Calculated properties

ZrAl3 on GaAs(001) was studied in r²SCAN with HSE06 band edges (remark: this method failed its lab check), where its φ_Bn equals 0.69 eV and its φ_Bp equals 0.53 eV.
Ti3Au deposited on c-BN(001) was studied in r²SCAN with HSE06 band edges (remark: this method failed its lab check), where its φ_Bn equals 3.14 eV and its φ_Bp equals 2.64 eV.
RhAs deposited on GaAs(110) was studied in r²SCAN with HSE06 band edges (remark: this method failed its lab check), where its φ_Bn equals 0.58 eV and its φ_Bp equals 0.65 eV.
Within r²SCAN with HSE06 band edges, Ni3B deposited on α-Ga2O3(0001) (remark: this method failed its lab check) is found to have a φ_Bn of 0.81 eV and a φ_Bp of 3.81 eV.
Within r²SCAN+rVV10 with HSE06 band edges, Ba3SiO5(001) [I4/mcm] covered by MoSi2(001) [I4/mmm] (remark: this method failed a lab check: a barrier's change between two metals on one substrate) is found to have a φ_Bn of 2.77 eV and a φ_Bp of 2.17 eV.
Within r²SCAN with hybrid band edges, the a-Hf2Y2O7/AlGaAs2 insulator-semiconductor interface (remark: a learned potential made the glass; this method failed its lab check) is found to have an electron barrier height of 1.375 eV and a hole barrier height of 3.074 eV.
Within r²SCAN with HSE06 band edges, In deposited on ZnTe(001) (remark: this method failed a lab check: a barrier's change between two contacts on one III–V crystal; this method failed a lab check: a barrier's change between two nitrides or other such compounds on Si or Ge) is found to have a φ_Bn of 1.04 eV and a φ_Bp of 0.92 eV. Measurements on In on ZnTe find a Schottky barrier for holes of 1 eV (film, 1e+18 carriers per cm³, p-type, N-doped, diode ideality factor near 2, capacitance-voltage).
the Ir(001)–MgF2(100) interface was studied in r²SCAN+rVV10 with HSE06 band edges, where its φ_Bn equals 3.43 eV.